DFT results

With DFT (r2SCAN), we obtain for a neutral La interstitial in LaAuSi [P63/mmc] (24-atom cell) a largest shift of a host atom of 0.930 Å.
With DFT (r2SCAN), we obtain for neutral O$_{\mathrm{i}}$ in cubic Ba$_{6}$HfO$_{8}$ [Fm$\bar{3}$m] (30-atom cell) a largest shift of a host atom of 0.163 Å.